DFT results

* 1L In₂SSe₂ (α-In₂Se₃ prototype, bottom→top S-In-Se-In-Se), the polar form is the one with its fourfold metal below, in a form with sixfold metals and the middle anion off-centre, on the polar form's lattice: DFT-r2SCAN (remark: not checked against measurements) energy relative to the polar form 15.95 meV per 5-atom cell
* 1L Al₂SeTe₂ (α-In₂Se₃ prototype, bottom→top Se-Al-Te-Al-Te), reversed form (fourfold metal above) on the polar form's lattice, polar form being the one with its fourfold metal below: DFT-r2SCAN (remark: not checked against measurements) energy relative to the polar form 78.00 meV per 5-atom cell, voltage of the top-side vacuum with respect to the bottom-side vacuum 1.770 V
* α-In₂Se₃-like monolayer Ga₂Se₃, at -2% biaxial strain, in a form with sixfold metals and the middle anion off-centre, on the polar form's lattice: DFT (LDA) (remark: not checked against measurements; the gap closes away from the polar form, so it's sensitive to the k-mesh) energy relative to the polar form 80.60 meV per 5-atom cell
* α-In₂Se₃-like monolayer Al₂Se₃, in a form with sixfold metals and the middle anion off-centre, on the polar form's lattice: r2SCAN+rVV10 (remark: not checked against measurements) energy relative to the polar form 144.93 meV per 5-atom cell